Simulation summary

Compound	Space group	Case	Theory	Result
Sr2TeI2	P-3m1	-	PET-OMAD-S+D3(BJ) (machine-learned potential)	lowest zone-center optical phonon frequency (negative if imaginary) 48.96 1/cm
orthorhombic Ga₃B₂As₄Sb	Imm2	-	PET-OMat-S (machine-learned potential)	lowest zone-center optical phonon frequency (negative if imaginary) 51.00 1/cm
rhombohedral NaB₂NbO₆	R-3	-	N12	lowest zone-center optical phonon frequency (negative if imaginary) 140.1 1/cm; average ε∞ 3.666; n_avg (long-wavelength limit, mean over directions) 1.915; ne − no -0.359
orthorhombic V₅Pd	Cmmm	at a pressure of 1.5 GPa	HSE	lowest zone-center optical phonon frequency (negative if imaginary) 152.8 1/cm
cassiterite (tin dioxide)	-	uniaxially strained by -0.8% along [110]	rigid-ion Morse (force field)	lowest zone-center optical phonon frequency (negative if imaginary) 167.6 1/cm
Ba4AuZn	P4/mmm	-	PET-OMat-S (machine-learned potential)	lowest zone-center optical phonon frequency (negative if imaginary) 19.75 1/cm
monoclinic Rb₂Ga₂SeTe₃	C2	-	GGA-PBEsol	lowest zone-center optical phonon frequency (negative if imaginary) 28.79 1/cm; average ε∞ 6.555; n_avg (long-wavelength limit, mean over directions) 2.560
orthorhombic Ta₂Ni	Fmmm	-	HSE	lowest zone-center optical phonon frequency (negative if imaginary) 85.41 1/cm
rhombohedral nickel(II) telluride	R-3m	-	BEEF-vdW	lowest zone-center optical phonon frequency (negative if imaginary) 73.28 1/cm
rhombohedral LaBiGa₂O₆	R3	-	r2SCAN+D3(BJ)-ATM	lowest zone-center optical phonon frequency (negative if imaginary) 92.33 1/cm; average ε∞ 5.196; n_avg (long-wavelength limit, mean over directions) 2.279; ne − no -0.067
cubic Zn₂Sc₆O	Fm-3m	-	HSEsol	lowest zone-center optical phonon frequency (negative if imaginary) -63.63 1/cm
tetragonal Zn₂PBr	I-42d	-	PET-OMat-S (machine-learned potential)	lowest zone-center optical phonon frequency (negative if imaginary) 31.62 1/cm
monoclinic ZrSnSi₂CGe₃	Cm	-	r²SCAN	lowest zone-center optical phonon frequency (negative if imaginary) 53.37 1/cm
Ba2LiAuAs2	P-6m2	-	r²SCAN	lowest zone-center optical phonon frequency (negative if imaginary) 63.36 1/cm
rhombohedral InAl₄N₅	R3m	-	PET-OMat-S (machine-learned potential)	lowest zone-center optical phonon frequency (negative if imaginary) 89.18 1/cm; mean κ_lat (T = 300 K) 78.51 W m⁻¹ K⁻¹; phonon thermal conductivity perpendicular to the c-axis at 300 K 105.3 W m⁻¹ K⁻¹; c-axis lattice thermal conductivity at 300 K 24.83 W m⁻¹ K⁻¹; average lattice thermal conductivity of the isotopically pure crystal at 300 K 78.86 W m⁻¹ K⁻¹
trigonal PtSnTe₃S	P3m1	-	rev-vdW-DF2	lowest zone-center optical phonon frequency (negative if imaginary) 30.93 1/cm